Crystal & Symmetry & Case & Functional & Indium-115 quadrupole coupling constant eQV_zz/h [MHz] & Voronoi spin population of the atom [electrons] \\
\hline
InGaZnO4 & P2/m & Zn on Ga's site, Ga and Zn ordered in rows, charge +1, spin 1, about Cs symmetry, nucleus: In with 6 O at 2.15 to 2.23 Å, 4.66 Å from the atom with the most spin & PBEsol on HSE06 geometries & 175 & 0.000 \\
bixbyite indium oxide & Ia-3 & N interstitial, charge 0, spin 1/2, about C1 symmetry, nucleus: In with 6 O at 2.12 to 2.34 Å and 1 N at 2.13 Å, 2.13 Å from the atom with the most spin & PBEsol on HSE06 geometries & -212 & -0.002 \\